Simulation summary

gas-phase dissociative electron attachment e⁻ + AcOnBu → CH3CH2CH2CH2O⁻ + CH3CO, parent molecule: butyl acetate by CCSD(T)//ωB97X-D3(BJ) (remark: not checked against measurements) -> thermochemical threshold energy at 0 K 2.51 eV
gaseous Mn(CF3)(CO)4⁺, doublet, cation of: tetracarbonyl(trifluoromethyl)manganese by ωB97X-D3(BJ) (remark: a ground state's spin is unsure) -> lowest Hirshfeld spin population on one carbonyl ligand -0.02, highest Hirshfeld spin population on one carbonyl ligand 0.04